Simulation summary

crystal  symmetry  functional  remark  formation energy [eV/atom]
GeS4Sb2  R3m, rhombohedral  DFT (LDA)  doubtful: it includes the strain energy of another functional's geometry  -0.27